Simulation summary

Formula; Symmetry; System; Functional; Result
GaLaAgCa; F-43m; -; r2SCAN; "electron-phonon coupling constant λ 0.589; electrons' mean free path at 300 K 4.317 nm"
Cu2HgO4; I41/amd; -; r2SCAN; "density 7.462 g/cm³; mean distance to the nearest neighbour 1.888 Å; lattice constant a 5.451 Å; mean distance from the Hg site to its 4 nearest neighbours 2.235 Å"
Mo4C3; I4/mmm; -; HSE06; theoretical band gap 0.00 eV
CuCaTeF; P4/nmm; biaxially strained by -1.5% in the (001) plane; GW (G0W0@HSE06); theoretical band gap 2.97 eV
Al3Cu3SeS5; P31m; -; PBEsol; lowest optical phonon at the zone centre (negative if imaginary) 54.56 cm⁻¹
HfNF; R-3m; -; r2SCAN; formation energy -2.80 eV per atom
Ba3Mg3AsP2H3; R3; -; PBEsol; lowest optical phonon at the zone centre (negative if imaginary) 72.98 cm⁻¹
SnBa4SiTe8; Pm; -; r2SCAN; mean distance from the Te site to its first shell of neighbours 2.626 Å
PdNiAuIn; Pmmm; -1% biaxial strain in the (001) plane; PBEsol; lowest optical phonon at the zone centre (negative if imaginary) 91.69 cm⁻¹
VPdNi2Ge2; P4mm; at 15 GPa; r2SCAN; "lattice constant a 3.490 Å; lattice constant c 6.102 Å; density 9.385 g/cm³; mean distance to the nearest neighbour 2.364 Å; shortest distance from Ni to its first shell of neighbours 2.328 Å; longest distance from Ni to its first shell of neighbours 2.783 Å"
Cu2AlBS4; I-4; -; r2SCAN; "lowest optical phonon at the zone centre (negative if imaginary) 90.88 cm⁻¹; mean lattice thermal conductivity at 300 K 7.128 W/(m K); lattice thermal conductivity across the c axis at 300 K 6.509 W/(m K); lattice thermal conductivity along the c axis at 300 K 8.365 W/(m K); mean lattice thermal conductivity at 300 K with a single isotope of each element 7.175 W/(m K)"
SrBaTe2O8; R-3; -; PBEsol; volume 16.7 Å³ per atom